## TaNb14Mo (P4/mmm), neutral Nb vacancy (site 2 of 5), 32-atom cell
r2SCAN meta-GGA results
average DOS within approximately ±0.4 eV of the Fermi level: 1.204 states/eV per atom

## Au2Bi4Rh (C2/m, No. 12), neutral Bi antisite on the Rh site, 28-atom supercell
HSE06 hybrid DFT results
average DOS within approximately ±0.4 eV of the Fermi level: 0.405 states/eV per atom

## Ti4MnIr (P4/mmm)
r2SCAN+rVV10 results
average DOS within approximately ±0.4 eV of the Fermi level: 1.005 states/eV per atom
spin polarisation in the vicinity of the Fermi level: -24.29 %
maximum atom-resolved spin moment: 1.503 μB

## NbRh (P2/m, No. 10), Hf atom occupying a Nb lattice site (site 1 of 2), sublattice concentration 1/12
r2SCAN meta-GGA results
remark: doubtful: the cells may differ in a second way, such as a distortion that only some of them made, so their differences needn't come from the stated change
average DOS within approximately ±0.4 eV of the Fermi level: 0.785 states/eV per atom

## P4SeTe3Y4 (Cm, No. 8)
BLYP results
average DOS within approximately ±0.4 eV of the Fermi level: 0.254 states/eV per atom

## In3As2Sb (P-3m1), neutral In vacancy (next to 6 As), 24-atom cell
r2SCAN meta-GGA results
average DOS within approximately ±0.4 eV of the Fermi level: 0.469 states/eV per atom

## LiO8 (P-1, No. 2)
HSE06+D3(BJ) results
remark: doubtful: a missing or small moment may come from starting with too little spin, or none
average DOS within approximately ±0.4 eV of the Fermi level: 0.172 states/eV per atom

## Ag2Sn (C2/m), As substituting for Sn, 1 in 12
HSE06 hybrid DFT results
average DOS within approximately ±0.4 eV of the Fermi level: 0.277 states/eV per atom

## BiMg5Y6 (Immm, No. 71), neutral Bi antisite on the Mg site (site 1 of 3), 24-atom supercell
DFT-LDA results
average DOS within approximately ±0.4 eV of the Fermi level: 0.812 states/eV per atom

## PtRu2Sc3 (P-3m1, No. 164), neutral Ru antisite on the Sc site (next to 4 Pt and 4 Ru), 36-atom supercell
r2SCAN-L results
average DOS within approximately ±0.4 eV of the Fermi level: 0.477 states/eV per atom

## Se5TaTe3W3 (P3m1, No. 156), Cl atom occupying a Se lattice site (site 1 of 5), sublattice concentration 1/15
rev-vdW-DF2 results
average DOS within approximately ±0.4 eV of the Fermi level: 0.364 states/eV per atom

## Al2CuMo5 (P-4m2, No. 115)
N12 results
average DOS within approximately ±0.4 eV of the Fermi level: 0.643 states/eV per atom